Computed values

Within HSE06 hybrid DFT, Ag replacing Zn in ZnFrAs [P-6m2] (1/12 substitution) is found to have a substitution energy E_sub of 1.21 eV.
rock-salt InP was studied in r2SCAN meta-GGA, where its lattice constant a equals 5.492 Å.
Within OFR2, NbIr [P4/mmm] is found to have a near-Fermi-level density of states (DOS, window half-width ≈ 0.4 eV) of 0.819 states/eV per atom.
Sc replacing La in TaLaBa2O6 [C2/m] (1/4 substitution) was studied in r2SCAN meta-GGA, where its lattice constant a equals 10.48 Å, its b-axis lattice constant equals 6.045 Å, its lattice constant c equals 6.085 Å, its mean dopant-site bond length (CN = 6) equals 2.185 Å and its ΔV/V (per-atom volumes) equals -2.740 %.
A nanosheet of MoNbS3Se [Cm] (number of layers: 2) was studied in HSE06+D3(BJ) (remark: doubtful: the run may have ended in a false, metastable or unconverged electronic or spin state), where its largest single-site spin moment (m_max) equals 0.338 μB.
ScZrFeGe2 [C2/m] was studied in r2SCAN meta-GGA, where its average nearest-neighbor distance around Ge (CN = 3) equals 2.451 Å.
Within r2SCAN+D3(BJ), K replacing Ba in LaBaF5 [C2/c] (1/6 substitution) is found to have a total magnetization of the cell of 1 μB and a largest single-site spin moment (m_max) of 0.063 μB.
BiAg2O3 [Pc] was studied in HSE06 hybrid DFT, where its formation enthalpy equals -0.48 eV per atom.